Formula, Symmetry, Case, Functional, Remark, Computed Eg [eV], measured
cubic Co2PbSn3, Pn-3m, -, LDA (VWN), -, 0.0, -
MoS3SeW, -, "two-dimensional crystal, in-plane uniaxial ε = -2%, ⊥ shortest lattice translation", DFT (PBEsol), -, 1.7, -
In2Ga4TeS3Se2, Cm, -, HSE06+D3, -, 2.0, -
L10 CoPt, P4/mmm, +2.25% shear strain between [100] and [001], DFT (r2SCAN), -, 0.0, "unstrained CoPt (phase not stated): band gap = 0 eV (metallic, no gap)"
monoclinic CaF8O2V2, C2/m, at 1 GPa, hybrid DFT (HSE06), -, 5.0, -
rhombohedral S2SeY4, R-3m, -, SG4, -, 0.0, -
monoclinic Bi3S3Sb, P21/m, -, optPBE-vdW, -, 0.8, -
tetragonal Bi2PbSn2, I4/mmm, -, optB86b-vdW, -, 0.0, -
orthorhombic Ag2CuF4, Cmce, +0.5% isotropic strain within the (001) plane, hybrid DFT (HSE06), "doubtful: the step to a band edge, which was taken from another method's bands, may not hold here", 2.6, -
orthorhombic AlGaS3, Cmc21, -, HSE06+D3, -, 3.6, -
orthorhombic HgMg2Se2Te, Cmc21, -, hybrid DFT (HSE06), -, 2.2, -
orthorhombic AsSSc3Se, Imm2, -1% isotropic strain within the (001) plane, hybrid DFT (HSE06), -, 0.0, -
Ag2TeI6, R-3, -, optB88-vdW, -, 1.1, -
trigonal Cd3HgSSe3, P3m1, -, SCAN0, -, 1.9, -
HfZrSe10, Amm2, -, r2SCAN+D3(BJ), -, 0.0, -
Ni6In2BiSb, P-6m2, -, optPBE-vdW, -, 0.0, -